Simulation summary

Calculations on Ti2NbC2 in C2/c with linear response in r2SCAN yield an EPC constant λ of 0.40.
With linear response in r2SCAN, we obtain for TiH2 in R-3m (spin-orbit: if heavy) an EPC constant λ of 0.45.